Calculated properties

Calculations on Sr4Bi2O (I4/mmm) with MACE-MPA-0 (machine-learned potential) yield an E_form of -1.52 eV atom⁻¹.
Calculations on Ga₄SbAsBi₂ (I4̄) with WC yield an atomic volume of 29.0 Å^3/atom.
With r2SCAN, we obtain for Ag2Zn3 (R-3m) a density ρ of 8.973 g/cc, a mean nearest-neighbour (NN) spacing of 2.668 Å, a length of lattice vector a of 4.410 Å, a c lattice constant of 13.58 Å and an avg. NN distance at the Ag site (14 neighbors) of 2.884 Å.
With MS2, we obtain for cesium potassium palladium germanide (CsKPdGe₂) (P6̄m2) an E_form of 0.01 eV atom⁻¹.
Calculations on lanthanum lutetium oxide (La₃LuO₆) (P3m1) (+1.2% strain applied along the [0001] axis) with HSE06 yield a computed smallest valence-to-conduction band gap at the same k-point of 5.481 eV.
Calculations on SnSi4Ge2C (Pm) (+2% biaxial strain in the (001) plane, other dimensions held) with AM05 yield a density of electronic states g(E) within roughly 0.2 eV on either side of the Fermi level of 0.122 states/eV per atom.
Calculations on intermetallic YZn₂Ga₂ (I4/mmm) with r2SCAN yield an E_form of -0.48 eV atom⁻¹.
Calculations on GaB3PAs3 (Cm) with HSE06 yield a computed smallest valence-to-conduction band gap at the same k-point of 1.173 eV.